Computed values

- Ni3Ag3Sn2 (P4mm), at 6 GPa: GGA-PBEsol relative volume change -4.011 %